Simulation summary

At the r2SCAN level, bulk diffusion of B in Ir (remark: this method missed its lab check) shows an energy of the substitutional B above the most stable state of B there of 0.61 eV and an energy of the interstitial B above the most stable state of B there of 0.00 eV.
At the RPBE level, B diffusion along the coincidence interface of Rh(111) with β-Si3N4(0001) (matched at 25:3 surface cells, rotated by 30°, Si3N4 strained by 2% and 2%) (remark: the same calculation in r2SCAN missed its lab check; an idealized interface) shows an energy of the substitutional B above the most stable state of B there of 0.38 eV and an energy of the interstitial B above the most stable state of B there of 0.00 eV.